First-principles data

intermetallic Ca3Ni8In (space group R3m, #160)
functional: SG4
density of states within about 0.4 eV of the Fermi level: 0.881 states/eV per atom